Simulation summary

compound, symmetry, system, functional, remark, result
intermetallic PtCu, #141, -, DFT (PBEsol), -, density of states within about 0.2 eV of the Fermi energy 0.858 states/eV per atom; average v_F 2.630 10⁵ m/s
Pb4SnS5, I4/m, -, r2SCAN meta-GGA, -, hole effective mass (harmonic mean over directions) 0.124 m0
Zr₃SSe₅, #157, -, HSE06+D3, -, calculated minimum direct energy gap 1.944 eV
tetragonal scheelite BiVO4, I41/a, "Sb substituting for V, 1 in 4", HSE06 hybrid DFT, -, "cell length c 11.60 Å; doped-site bond distance d_avg, averaged over the 4 nearest neighbours 1.921 Å; change in cell volume per atom 4.046 %"
La₂PoH₄, #166, "neutral lanthanum interstitial, 49-atom supercell, referenced to the pure elements", HSE06 hybrid DFT, doubtful: it includes the strain energy of another functional's geometry, defect formation energy 4.32 eV
silver copper titanium sulfide AgCu₂TiS₄, #121, "sulfur-site selenium, 1/16 substitution", PET-OMat-S (machine-learned potential), -, substitution energy 0.24 eV
intermetallic RbBaHgBi, #216, -, HSE06 hybrid DFT, -, calculated bandgap energy 1.08 eV
tantalum molybdenum nitride TaMo₂N₃, #162, "neutral vacancy on the molybdenum sublattice (site 1 of 3), 36-atom supercell, referenced to the pure elements", vdW-DF-C09, doubtful: it includes the strain energy of another functional's geometry, defect formation energy 1.32 eV